First-principles data

Within LAK, substitutional La on the Zr site in the W(001)/orthorhombic Hf0.5Zr0.5O2/W(001) stack (8.1 Å from the electrode's outer plane at interface 2, in the orthorhombic Hf0.5Zr0.5O2, at a site bonded to 7 O, 7.5×10¹³ per cm²) (remark: one site in one model) is found to have a charge state at the electrode's Fermi level of -1 e, a number of Bader electrons that the electrode gains from the defect of -0.26 and a Bader charge of the La atom of 2.19 e.
MoF6 adsorbed on a full inhibitor layer of 3-hexyne (bound by hexyne → C6H9* + ½ H2; 2.8 per nm²), less one molecule per cell, on TiN(100) (clean surface) (1.78 nm² cell) was studied in rev-vdW-DF2//r²SCAN+rVV10 (remark: not checked against measurements; its electronic state is in doubt), where its molecular adsorption energy (negative if bound) equals -4.00 eV.
Within r²SCAN ΔSCF on r²SCAN+rVV10 geometries, a Cl atom (in Cl3MoO; bonded to Mo) of reacted MoOCl4 (split into Cl3MoO (on Ni and Si) and Cl (on Si)) on bare, unpassivated NiSi(010) (space group No. 62, Pnma setting, b shortest) (coverage 0.89 per nm²) (remark: not checked against measurements; the thin slab distorts; the surface is metastable, as it has a lower form; other products may be lower) is found to have a core-level Cl 2p3/2 binding-energy shift (relative to Cl bonded to Mo in gaseous MoOCl4, after adding the adsorbate-free surface's work function) of -3.09 eV, an initial-state part of the Cl 2p3/2 shift (relative to Cl bonded to Mo in gaseous MoOCl4, after adding the adsorbate-free surface's work function) of -0.87 eV and a final-state (screening) part of the Cl 2p3/2 shift (relative to Cl bonded to Mo in gaseous MoOCl4, after adding the adsorbate-free surface's work function) of -2.22 eV.
Within B2GP-PLYP-D3(BJ)//ωB97X-D3(BJ), the gas-phase dissociative ionization e⁻ + Al(OEt)2 → Al(OEt) + OEt⁺ (rearranged) + 2 e⁻ (remark: not checked against measurements) is found to have a thermochemical threshold energy at 0 K of 9.04 eV.
SiCl on Ru(0001) was studied in RPBE//rev-vdW-DF2 (remark: the same calculation in rev-vdW-DF2 missed its lab check), where its formation energy (against SiH4(g), HCl(g) and H2(g)) equals -2.10 eV.
An S atom (bonded to 2 C, and to Mo of the surface) of intact adsorbed thiophene on pristine Mo(110) (coverage 0.89 per nm²) was studied in RPBE ΔSCF on r²SCAN+rVV10 geometries (remark: not checked against measurements; at best metastable, as a reacted form is lower), where its core-level S 2p3/2 binding-energy shift (relative to S bonded to 2 C in gaseous thiophene, after adding the adsorbate-free surface's work function) equals -2.13 eV.
AlN (wurtzite), Mg content 8.33% and V content 4.17% of cation sites (stress-free, one quasi-random Al42Mg4V2N48 cell) was studied in r²SCAN+rVV10, where its longitudinal sound speed along c at open circuit equals 10.55 km/s.
Within LAK on r²SCAN geometries, an O atom (neighbours Ga at 1.86 Å (which has 4 O), Zn at 1.91 Å (3 O), Ga at 2.05 Å (5 O); 2.7 Å from the defect) at interstitial H (charge 0; as H on metal; nearest metals Zn at 1.6 Å, Ga at 3.5 Å, Ga at 4.1 Å, Ga at 4.2 Å and In at 4.4 Å) in InGaZnO4 in a low-density amorphous state at 4.75 g/cm³ (remark: a learned potential made the glass; this form is never the stable one in HSE06) is found to have a net s spin on the atom (in its PAW sphere) of 0.006 electrons and a net p spin on the atom (in its PAW sphere) of 0.142 electrons.
The model's 9 O atoms bonded to four Al in the amorphous Al2O3 in a stack of (0001) Al0.25Ga0.75N capped with Al2O3 was studied in PBEsol on HSE06 geometries (remark: atoms' shifts narrowly missed their lab check; one small model of the interface; the glass has partly ordered), where its mean initial-state O 1s binding-energy shift (relative to the mean line inside the amorphous Al2O3) equals 0.19 eV, its lowest initial-state O 1s binding-energy shift (relative to the mean line inside the amorphous Al2O3) equals -0.14 eV and its highest initial-state O 1s binding-energy shift (relative to the mean line inside the amorphous Al2O3) equals 0.64 eV.
Within r2SCAN meta-GGA, InSb (F-43m) (in tension along [100], other stresses relaxed) is found to have a lowest phonon frequency (over a small supercell's wavevectors without the translations, negative if imaginary, at 27.5% tensile strain) of 0.72 THz.
Within r²SCAN+rVV10, graphitic-like hexagonal GaN (planarity enforced) with all-Sc cation columns along c making up 50% of the cation sites (stress-free, Ga24Sc24N48 cell) (remark: not checked against measurements) is found to have an energy relative to the wurtzite phase of 84.6 meV per formula unit.
A nearest-neighbor Al_Si–F_O pair in α-quartz SiO2 (P3221) (charge -1, spin 1/2, about C1 symmetry, nucleus: Si with 3 O at 1.63 to 1.65 Å, with the most spin) was studied in HSE06 hybrid DFT (remark: this charge is never the stable one), where its net spin on the atom (in its Voronoi cell) equals 0.548 electrons, its net s spin on the atom (in its PAW sphere) equals 0.131 electrons, its net p spin on the atom (in its PAW sphere) equals 0.141 electrons and its net d spin on the atom (in its PAW sphere) equals 0.018 electrons.
Within PBEsol on HSE06 geometries, a nearest-neighbor V_Ga–V_N pair in GaN (charge +2, spin 1, about Cs symmetry, nucleus: N with 3 Ga at 1.92 to 1.93 Å, with the most spin, mean of 2 alike) is found to have an isotropic ¹⁴N hyperfine coupling a of 11.9 MHz, an axial ¹⁴N hyperfine coupling b (A∥ = a + 2b) of 14.4 MHz, a quadrupole coupling eQVzz/h of ¹⁴N of 2.53 MHz and a net spin on the atom (in its Voronoi cell) of 0.644 electrons.
Within B2GP-PLYP-D3(BJ)//ωB97X-D3(BJ), gaseous SiHMe2Cl (name: chlorodimethylsilane) (remark: not checked against measurements) is found to have a vertical ionization energy of 10.78 eV and an adiabatic ionization energy of 10.05 eV.
Within HSE06 hybrid DFT, an O vacancy with added F near the interface of amorphous SiO2 on amorphous InGaZnO4 (6.4 Å into the amorphous InGaZnO4 from interface 1) (remark: one site in one model; not checked against measurements) is found to have a binding energy (positive if bound) relative to a free F atom (charge +1 before and after) of 5.91 eV.
Within r2SCAN meta-GGA, interstitial O in amorphous In-Ga-Zn-O with an In:Ga:Zn atomic ratio of 3:2:1 (at a site where it rests at charge 0 as a peroxide ion, with O bonded to Ga at 1.86 Å, In at 2.18 Å, and O bonded to Ga at 2.16 Å, In at 2.17 Å) (remark: a learned potential made the glass; not checked against measurements, and a related check on crystals missed; a single hole may be bound too weakly; one site in one model; includes a lasting rearrangement of the glass) is found to have a transition level below conduction band (0/-1) of 0.28 eV, a transition level below conduction band (-1/-2) of 0.61 eV, a transition level above valence band (0/-1) of 1.02 eV and a transition level above valence band (-1/-2) of 0.68 eV.
Within transition-state theory on HSE06-D3(BJ)//r²SCAN+rVV10, the reaction Mo(NtBu)2(NMe2)* + H2 → MoH(NtBu)2* + HNMe2 on amorphous Si3N4 with 4.3 NH2 and 4.3 NH per nm², carrying the product of N-H* + Mo(NtBu)2(NMe2)2 → N-Mo(NtBu)2(NMe2)* + HNMe2 (2.33 nm² cell, gas at 10 Pa) (remark: not checked against measurements; its edge-sharing tetrahedra may be unusually reactive; one patch of a glass that a learned potential made; the adsorbed and transition states count from slightly different forms of the surface; the reference surface relaxed to a lower form; the slab has a lower form) is found to have a Arrhenius activation energy of the reaction from the adsorbed state (250 °C) of 1.35 eV and a log10 of the rate constant of the reaction from the adsorbed state in s⁻¹ (250 °C) of -2.9.
Within ωB97X-D3(BJ), gaseous Hf(NH2)3 (name: triamidohafnium) is found to have a Hirshfeld charge on the Hf atom of 0.58 e, a Hirshfeld charge on each amido ligand of -0.19 e, a Hirshfeld spin population on the Hf atom of 0.94 and a Hirshfeld spin population on each amido ligand of 0.02.
Within ωB97X-D3(BJ), gaseous Si2H5(NiPr2)⁻ (doublet, anion of: (diisopropylamino)disilane) (remark: the ion is at best metastable) is found to have a zero-point energy of 6.381 eV.
Ti at the coincidence interface of Ru(0001) with β-Si3N4(0001) (substituting for Ru 0.9 Å from the interface plane, one solute atom per 1.58 nm², matched at 25:3 surface cells, rotated by 30°, Si3N4 strained by 2.6% and 2.6%) was studied in r2SCAN meta-GGA (remark: not checked against measurements; an idealized interface, with no sites tried inside the Si3N4), where its segregation energy from a substitutional site in bulk Ru (negative if bound) equals -1.06 eV.
Within LAK on r²SCAN geometries, an O atom (bonded to 2 Ga and 1 Zn; 2.70 Å from the defect) at interstitial H (charge -1; as H on metal; nearest metals Ga at 1.6 Å, Ga at 2.5 Å, Ga at 2.8 Å, Ga at 3.0 Å and Ga at 3.3 Å) in amorphous Ga-Zn oxide (Ga:Zn = 5:1) (remark: such values missed their lab check; a learned potential made the glass; usually not the lowest form at this charge) is found to have a quadrupole coupling C_Q of ¹⁷O of 6.04 MHz.
Within RPBE//r²SCAN+rVV10, the reaction Ge2H6(g) → GeH3* + GeH3* (dissociative adsorption; GeH3 goes to the Si atom and GeH3 to the Sb atom) at the two atoms of one dimer (bare Si and bare Sb) on otherwise H-terminated Si(001)-(2×1) (2.36 nm² cell) (remark: r2SCAN+rVV10 missed its lab check on barriers; a lower path may exist; other bonds change too; the surface rearranged as it relaxed) is found to have an activation barrier (from the start of the path) of 0.68 eV, a transition-state energy (relative to the separated reactants) of 0.93 eV, a reverse barrier of 0.74 eV and an overall barrier (largest rise from any state to a later one) of 0.93 eV.
the gas-phase dissociative electron attachment e⁻ + MoCp2F2 → MoCpF2 + Cp⁻ was studied in r²SCAN-D4//ωB97X-D3(BJ) (remark: not checked against measurements; a ground state's spin is unsure), where its thermochemical threshold energy at 0 K equals 0.77 eV.
Within HSE06 on r²SCAN geometries, an O atom (neighbours Ga at 1.84 Å (which has 4 O), Ga at 1.84 Å (3 O), Zn at 2.24 Å (6 O); 3.64 Å from the defect) at an O vacancy (charge +1; the missing O was bonded to 2 Ga and 1 Zn; nearest metals Zn at 1.9 Å, Ga at 2.1 Å, Ga at 2.3 Å, Ga at 3.5 Å and Zn at 3.8 Å) in gallium zinc oxide (amorphous, 2 Ga per 1 Zn) (remark: a learned potential made the glass; this form is never the stable one in HSE06) is found to have a net s spin on the atom (in its PAW sphere) of 0.003 electrons and a net p spin on the atom (in its PAW sphere) of 0.057 electrons.
AlMe2(OiPr) adsorbed on hydroxylated rutile SnO2(110), with 4.7 terminal OH and 4.7 bridging OH per nm² (coverage 0.78 per nm², reacted: AlC5H14O (with H from the surface, on O)) was studied in r²SCAN+rVV10, where its nonlocal dispersion term of the adsorption energy equals -0.51 eV.
The 90° Shockley partial in AlP (F-43m) (Burgers vector 1/6⟨112⟩, line along ⟨110⟩, glide plane (111), core structure: glide set, with the single-period reconstruction, dipole array with cores 19 Å apart) was studied in r2SCAN meta-GGA (remark: not checked against measurements; the cell has little or no gap, so it may not be converged), where its smallest bond angle (at the Al core) equals 97 degrees and its largest bond angle (at the Al core) equals 136 degrees.
the NH3-aided reaction of Si(NH2)2(OH)-NHSiH3 (SiN cluster model) with liquid water to break the Si-N bond (3 further explicit waters, etchant at 1 mol/L, associative path) was studied in LC-ωPBE-D3(BJ)/SMD//B3LYP-D4 (remark: this method missed its lab check), where its Gibbs energy of the reactant complex relative to the separated reactants (25 °C) equals 20.6 kJ/mol, its Gibbs energy of the first transition state relative to the separated reactants (Si-O forms and H transfer, 25 °C) equals 52.7 kJ/mol, its Gibbs energy of the first intermediate relative to the separated reactants (adduct, 25 °C) equals 52.8 kJ/mol, its Gibbs energy of the second intermediate relative to the separated reactants (adduct, 25 °C) equals -3.9 kJ/mol, its Gibbs energy of the third transition state relative to the separated reactants (H transfer, 25 °C) equals 37.3 kJ/mol and its Gibbs energy of the third intermediate relative to the separated reactants (adduct, 25 °C) equals 37.2 kJ/mol.
a zero-bias MIM junction of FE Hf0.5Zr0.5O2(001) (Pca2_1) with W(110) on both sides (8 cation planes thick, ordered alloy, bcc W strained to fit the film, abrupt single-domain model, polarization counted from cubic fluorite, with Ta in place of all the outermost cations and 1/2 O added for each outermost cation at its top interface, polarized away from the top interface, at the interface that the polarization points toward) was studied in r²SCAN+rVV10 (remark: not checked against measurements), where its areal density of contacts from the film's O to the electrode's W equals 8.8 per nm², its shortest length of contacts from the film's O to the electrode's W equals 2.02 Å, its mean length of contacts from the film's O to the electrode's W equals 2.09 Å, its areal density of contacts from the film's Zr to the electrode's W equals 15.1 per nm², its shortest length of contacts from the film's Zr to the electrode's W equals 2.83 Å and its mean length of contacts from the film's Zr to the electrode's W equals 3.27 Å.
the gas-phase dissociation SiMeCl3 → SiMeCl2 + Cl was studied in r²SCAN-D4//ωB97X-D3(BJ) (remark: not checked against measurements), where its bond dissociation energy at 0 K equals 4.68 eV.
the first transition state in the aqueous cleavage of the Si-O bond of Si(CH3)(OH)2-OSiH3 (a cluster model of a low-k organosilicate) by HF with H3PO4 (3 further explicit waters, etchant at 1 mol/L, its parts already together, associative path; at this point: Si-F forms and H transfer) was studied in B3LYP-D4/C-PCM, where its Si-O distance (bond to the leaving group) equals 1.679 Å, its magnitude of the imaginary frequency equals 142 cm-1, its Si-F distance (forming bond) equals 2.173 Å and its angle between the forming bond and the bond to the leaving group equals 171 degrees.
Within ωB97M-V//ωB97X-D3(BJ), gaseous CF2ClBr (name: bromochlorodifluoromethane) is found to have a change in the cation's energy on relaxing from the neutral's geometry of -0.40 eV.
Within r²SCAN on r²SCAN+rVV10 geometries, one He atom in amorphous phase of Si2N2O (at one cell's lowest site, centred 3.08 Å from the nearest atom of the undisturbed glass, closest contact He to O 3.08 Å) (remark: not checked against measurements; a learned potential made the glass) is found to have a solution energy (from the free gas, negative if bound) of -0.01 eV.